First-principles data

formula & space group & method & formation energy [eV per atom] \\
\hline
BSiPN4 & R3 & RPA@r2SCAN & -0.83 \\
Ti6ZnSb2 & P-62m & rMS-RPBEl & -0.41 \\
rhombohedral Ga$_5$N$_2$PAs$_2$ & R3m, rhombohedral & DFT (PBEsol) & -0.15 \\
orthorhombic Y$_2$Sc$_2$InN$_5$ & Immm, orthorhombic & PET-OMat-S (machine-learned potential) & -1.40 \\